{"compound": "cubic ClF3Sn2", "space_group": "P2_13", "system": "(1 0 0) surface", "method": "r²SCAN", "surface energy [J/m²]": 0.3}